Simulation summary

* wurtzite GaN [P63mc], Sc on Ga's site next to Zn on Ga's site, charge 0, spin 1/2, about Cs symmetry, nucleus: Ga with 4 N at 1.93 to 1.96 Å, 1.95 Å from the atom with the most spin, mean of 2 alike: DD-PBE0 on HSE06 geometries (remark: the isotropic part lacks core polarization) A_iso(⁶⁹Ga) -80.2 MHz, axial hyperfine coupling constant b of ⁶⁹Ga (with A∥ = a + 2b) 1.81 MHz
* 3C-SiC [F-43m], Al on Si's site next to Al on Si's site, in its lowest form at each charge: HSEsol (remark: not checked against measurements) lowest eigenvalue of the elastic dipole tensor in charge state 0 (positive for lattice expansion) 0.7 eV, middle principal value of the elastic dipole tensor Pij at q = 0 (positive = expands the crystal) 14.4 eV, largest principal value of the elastic dipole tensor in charge state 0 (positive for lattice expansion) 16.8 eV
* CH3C(O)CHCCH2(ads) → CH2CCHC(CH2)O(ads) + H(ads) on RuAl(110) with mixed Al/Ru termination: r2SCAN+rVV10//rev-vdW-DF2 (remark: not checked against measurements; the slab's lower magnetic state isn't used) reaction energy for separately adsorbed reactants and products -0.25 eV
* SiH2(NEt2)2 adsorbed on bare InP(110), coverage 0.51 per nm², intact: r2SCAN+rVV10 total Bader charge summed over the adsorbate atoms, net of nuclear charge 0.05 e, adsorbate-induced shift of the vacuum level -0.76 eV
* amorphous In-Ga oxide (In:Ga = 1:2), Ga atom (bonded to 4 O; 3.28 Å from the defect) at interstitial H (charge -1; as a hydroxyl; nearest metals Ga at 2.4 Å, Ga at 2.5 Å, Ga at 2.8 Å, In at 2.9 Å and In at 3.2 Å): r²SCAN (remark: such values missed their lab check; a learned potential made the glass; metals trap two of the electrons, and in HSE06 such forms are almost never as stable as charge +1; includes a lasting rearrangement of the glass) ⁷¹Ga quadrupole coupling constant (C_Q) 34.3 MHz, quadrupole asymmetry parameter η 0.57
* a-In2O3, reaction In-O + HCl → In-Cl + H-O of one molecule with one In-O bond, one scissile bond of 2.21 Å picked for a low-energy TS, attacked In centre bearing 5 O, departing O bearing 4 In at 91°, 97° and 155° to the scissile bond: PBE0-D3(BJ) on r2SCAN+rVV10 geometries (remark: a learned potential made the glass) computed zone-centre energy gap of the cell prior to the molecule's arrival 2.79 eV
* HCOOH* → COOH* + H* on EtCp-precovered Rh(111) (1.9 EtCp/nm²), in-plane cell area 1.57 nm²: RPBE//rev-vdW-DF2 reverse barrier referenced to the products adsorbed separately 1.22 eV
* MgO, complex formed by Ga incorporated on the Mg sublattice and an O vacancy, charge 0, spin 1/2, about C4v symmetry, nucleus: O with 5 Mg at 2.03 to 2.11 Å and 1 Ga at 2.23 Å, 2.23 Å from the atom with the most spin, mean of 4 alike: r2SCAN on HSE06 geometries ¹⁷O quadrupole coupling constant -0.45 MHz, spin-up minus spin-down electron count in the atom's Voronoi cell 0.038 electrons
* hydrogenated a-C containing 36 atom % H (C96H54 supercell), reaction C=C + HBr → C(Br)-CH of one molecule with one C=C bond, at one 1.34 Å bond picked for a low transition state, with the attacked C bonded to 3 C, and the double bond's other C to 1 H and 2 C at angles of 119° and 126° to the bond: transition-state theory on r2SCAN+rVV10 (remark: not checked against measurements; the glass is a bond-switching model; no tunnelling or back reaction) lg A at 25 °C (prefactor A in s⁻¹, incl. ZPVE contribution) 12.4, lg A at 400 °C (prefactor A in s⁻¹, incl. ZPVE contribution) 12.6, lg A at 900 °C (prefactor A in s⁻¹, incl. ZPVE contribution) 12.7
* an extra In atom in amorphous SiOₓ with x = 1.75, charge +1, mean over cells: DD-PBE0 on r2SCAN geometries (remark: not checked against measurements; the glass is a bond-switching model) Em for migration 10 Å away from the lowest-energy site 1.07 eV
* α-Ga2O3 (R-3c) with a 6.25% Nb fraction on the Ga sublattice (2.6×10²¹ cm⁻³), neutral dopants arranged periodically, fixed undoped r2SCAN cell, without spin-orbit interaction: r²SCAN (remark: not checked against measurements; the band is ill-defined, so it's taken as rigid; dopant states pin the Fermi level, so the carrier count is an estimate) Fermi level relative to the conduction band minimum 0.252 eV
* HfZrO4 [Pc], Fe on Hf's site, polar orthorhombic phase, Hf and Zr in alternate (001) planes, charge +1, spin 5/2, about C1 symmetry, nucleus: Hf with 7 O at 2.02 to 2.29 Å, 4.07 Å from the atom with the most spin: HSE (remark: hardly checked against measurements for such a metal; a lower, rearranged state exists; the isotropic part lacks core polarization) hafnium-177 hyperfine interaction tensor eigenvalue closest to zero -2.63 MHz, hafnium-177 hyperfine interaction tensor eigenvalue with the middle absolute value -2.80 MHz, largest-magnitude principal value of the ¹⁷⁷Hf hyperfine tensor -2.83 MHz
* interstitial Sn atom in hydrogenated amorphous carbon (a-C:H) containing 36 at.% H, lowest-energy site per supercell, averaged over supercells: HSE06 on r2SCAN geometries (remark: not checked against measurements; the glass is a bond-switching model; charge or spin leaves the guest in some cells) trap level Et − Ev (1+/0) 0.21 eV
* tetragonal SrTiO3, Co incorporated on the Ti sublattice, charge -1, spin 2, about C1 symmetry, nucleus: Ti with 6 O at 1.88 to 2.05 Å, 3.89 Å from the atom with the most spin: HSE (remark: hardly checked against measurements for such a metal; the ground state is unsure; some of the distortion may be the host's own) isotropic HFCC of titanium-47 -0.92 MHz, A_dip(⁴⁷Ti) (A∥ = A_iso + 2A_dip) -0.35 MHz
* luzonite Ga3AlAs4 [P-43m], Au on Ga's site, an ordered alloy, with the pure elements as reservoirs: HSE (remark: not checked against measurements) defect formation energy at mid-gap 2.31 eV, thermodynamically stable charge state at EF = E_VBM + Eg/2 -2 e, formation energy at the VBM for charge state -1 3.17 eV, formation energy at the VBM for charge state -2 3.98 eV
* amorphous In-Ga mixed oxide with a molar In-to-Ga ratio of 2:1, Ga atom (bonded to 5 O at 1.86 to 2.09 Å), quenched structure 6, no defects: r²SCAN (remark: such values missed their lab check; a learned potential made the glass; the sign means little, as η is near 1) ⁷¹Ga quadrupole coupling constant (C_Q) -10.5 MHz, quadrupole asymmetry parameter η 0.92